harmonic transition-state theory on RPBE//rev-vdW-DF2 gives the reaction MoO2(NH)Br* → MoO2(NH)* + Br* on Mo/N-terminated β-Mo2N(001) (remark: the program warned about an electronic state) a log10 of the forward rate constant in s⁻¹ (200 °C) of 11.9, a log10 of the forward rate constant in s⁻¹ (300 °C) of 12.1, a log10 of the forward rate constant in s⁻¹ (400 °C) of 12.2 and a log10 of the backward rate constant in s⁻¹ (300 °C, per site at unit coverages) of 10.7. harmonic transition-state theory on optB88-vdW//rev-vdW-DF2 gives *MoO2F2 → *MoOF2 + *O over Mo(321) (remark: the same calculation in rev-vdW-DF2 missed its lab check on barriers; it probably has a faster way to split) a log10 of the forward rate constant in s⁻¹ (200 °C) of 9.3, a log10 of the forward rate constant in s⁻¹ (300 °C) of 9.9, a log10 of the forward rate constant in s⁻¹ (400 °C) of 10.4, a log10 of the backward rate constant in s⁻¹ (300 °C, per site at unit coverages) of 6.9 and a log10 of the reaction probability per collision from the gas (300 °C) of 0.0. harmonic transition-state theory on r²SCAN+rVV10//rev-vdW-DF2 predicts that the surface reaction TiBr2* + H* → TiBr* + HBr* on the Si-terminated (111) surface of C54 TiSi2 (remark: the same calculation in rev-vdW-DF2 missed its lab check on barriers) has a log10 of the forward rate constant in s⁻¹ (200 °C, per site at unit coverages) of -2.7, a log10 of the forward rate constant in s⁻¹ (300 °C, per site at unit coverages) of 0.1, a log10 of the forward rate constant in s⁻¹ (400 °C, per site at unit coverages) of 2.0 and a log10 of the backward rate constant in s⁻¹ (300 °C, per site at unit coverages) of 11.7. harmonic transition-state theory on r²SCAN+rVV10//rev-vdW-DF2 gives IrF6* dissociation to IrF5* + F* on CH3/Ir(111) with 5.8 CH3 species/nm² (surface cell area 1.03 nm²) (remark: the same calculation in rev-vdW-DF2 missed its lab check on clean surfaces' barriers; the saddle has no imaginary mode on a rigid slab; may be too fast, as any rise to the separated fragments isn't counted) a log10 of the forward rate constant in s⁻¹ (200 °C) of 9.2, a log10 of the forward rate constant in s⁻¹ (300 °C) of 9.7, a log10 of the forward rate constant in s⁻¹ (400 °C) of 10.1 and a log10 of the reaction probability per collision from the gas (300 °C, if the layer doesn't block it) of 0.0.